First-principles data

crystal; system; method; remark; result
MgCp2 adsorbed on bare In0.5Ga0.5As(110); molecular adsorption, coverage 0.69 nm⁻²; ωB97M-V//r2SCAN+rVV10; "the same calculation in r2SCAN+rVV10 missed its lab check; partly dissociated, with a bond stretched by over 18%; the alloy is an ordered stand-in"; E_ads (negative for stable adsorption) -1.14 eV
SiH4 adsorbed on Si-terminated IrSi(011) (axes b < a < c) precovered with 2.5 CH2CHCH2 per nm²; 1.57 nm² cell; optB88-vdW//rev-vdW-DF2; the same calculation in rev-vdW-DF2 missed its lab check on clean surfaces; adsorption energy (negative values indicate binding) -0.32 eV
AlH3(N(CH3)3) adsorbed on Mo(110) precovered with 3.6 N(CH3)2 per nm²; supercell area of 1.12 nm²; rev-vdW-DF2; "this method missed its lab check on clean surfaces; the layer rearranges into a higher form than its reference, and a lower one may exist; it may split as it lands"; adsorption energy (negative values indicate binding) -2.25 eV
MoF5 adsorbed on Si-terminated tetragonal MoSi2(112) precovered with 6.5 Cl per nm²; 1.24 nm² cell; rev-vdW-DF2; "this method missed its lab check on clean surfaces; the surface itself rearranges; the layer rearranges into a higher form than its reference, and a lower one may exist; may include a further rebuilding of the surface"; adsorption energy (negative values indicate binding) -1.20 eV
SiH₂I₂ on the clean wurtzite ZnO(101̄0) surface; molecular adsorption, coverage 0.75 nm⁻²; RPBE-D3//r2SCAN+rVV10; "not checked against measurements; at best metastable, as a reacted form is lower in r2SCAN+rVV10"; E_ads (negative for stable adsorption) -0.97 eV
Al(N(CH3)2)2(acac) adsorbed on Al-terminated NiAl(100); acac: acetylacetonate; rev-vdW-DF2; this method missed its lab check; "adsorption energy (negative values indicate binding) -4.11 eV; E_form (ref. Al(s), CH₄(g), H₂O(g), NH₃(g), H₂(g)) 2.69 eV"
CH₂CNH adsorbed on RuAl(110) exposing both Al and Ru atoms; -; r2SCAN+rVV10//rev-vdW-DF2; "the same calculation in rev-vdW-DF2 missed its lab check; the slab's lower magnetic state isn't used"; "adsorption energy (negative values indicate binding) -2.86 eV; formation energy (gas-phase references: CH₄, NH₃, H₂) 1.92 eV"
H₂ adsorbed on Rh(111) with a precoverage of 7.9 NH nm⁻²; supercell area of 1.01 nm²; optB88-vdW//rev-vdW-DF2; the same calculation in rev-vdW-DF2 missed its lab check on clean surfaces; adsorption energy (negative values indicate binding) -0.12 eV
XeF₂ adsorbed on hydroxylated m-HfO₂(001), 7.6 bridging OH nm⁻²; molecular adsorption, coverage 0.95 nm⁻²; r2SCAN+rVV10; "not checked against measurements; at best metastable, as a reacted form is lower in r2SCAN+rVV10"; E_ads (negative for stable adsorption) -0.81 eV
adsorbed I atom on the Al-terminated Al₃Ta(110) surface precovered with 9.3 C atoms/nm²; supercell area of 1.4 nm²; rev-vdW-DF2; "this method missed its lab check on clean surfaces; the surface itself rearranges; the layer has a lower arrangement that the search missed; the search may have missed a lower arrangement of the layer; may include a further rebuilding of the surface"; adsorption energy (negative values indicate binding) -3.66 eV
adsorbed TaI₅ on the Si-terminated (101̄2) surface of TaSi₂ at a preadsorbed Si coverage of 11.8 atoms nm⁻²; supercell area of 1.53 nm²; optB88-vdW//rev-vdW-DF2; "the same calculation in rev-vdW-DF2 missed its lab check on clean surfaces; an adsorbed state may be short-lived"; adsorption energy (negative values indicate binding) -2.07 eV
SiCl₄ adsorbed on Ni-terminated δ-Ni₂Si(100) (axes b < a < c) precovered with 2.9 CH₂CHCH₂ per nm²; supercell area of 1.05 nm²; rev-vdW-DF2; this method missed its lab check on clean surfaces; adsorption energy (negative values indicate binding) -0.48 eV
Si₂H₆ adsorbed on the CH₂CHCH₂-precovered Si-terminated NiSi₂(111) surface (5.2 CH₂CHCH₂/nm²); supercell area of 1.15 nm²; optB88-vdW//rev-vdW-DF2; "the same calculation in rev-vdW-DF2 missed its lab check on clean surfaces; the surface itself rearranges; the layer rearranges into a lower form than its reference; the search may have missed a lower arrangement of the layer"; "adsorption energy (negative values indicate binding) -0.58 eV; weakening of adsorption relative to the clean surface (positive if weaker) -0.14 eV"
SiFI₃ adspecies on the Si termination of Mo₅Si₃(110); -; rev-vdW-DF2; this method missed its lab check; "adsorption energy (negative values indicate binding) -0.81 eV; formation energy w.r.t. HF(g) + SiH₄(g) + HI(g) + H₂(g) -3.97 eV"
enol tautomer of hexafluoroacetylacetone adsorbed on the bare MgO(100) surface; molecular adsorption, coverage 0.71 nm⁻²; RPBE-D3//r2SCAN+rVV10; "not checked against measurements; at best metastable, as a reacted form is lower in r2SCAN+rVV10; a bond of the surface opens"; E_ads (negative for stable adsorption) -0.88 eV
otherwise bare (001) surface of tetragonal β-Mo₂N-type W₂N with adsorbed PH₃; molecular adsorption, coverage 0.68 nm⁻²; rev-vdW-DF2; "the same calculation in r2SCAN+rVV10 missed its lab check; the surface is metastable, as it has a lower form; at best metastable, as a reacted form is lower in r2SCAN+rVV10"; E_ads (negative for stable adsorption) -1.44 eV